DFT results

crystal, case, method, remark, BE(F 1s) relative to E_vac of the surface prior to adsorption (single-line experimental calibration) [eV]
clean AlN(10-10) surface, "F atom (bonded to Al of the surface) of reacted hexafluoroacetylacetone (enol) (split into C5H2F5O2 (on Al and N) and F (on Al)), adsorbate coverage of 1.08 per nm²", r²SCAN ΔSCF on r²SCAN+rVV10 geometries, "its lab check passed, but had no case like this; other products may be lower", 688.72